Computed values

Within r2SCAN, the monoclinic Ni3V2O8 (10-2) surface (P2_1/c) is found to have a specific surface energy of 0.6 J/m2.
monoclinic Fe2Pd5Pt2 (Cm) was studied in r2SCAN, where its bulk modulus K equals 195 GPa.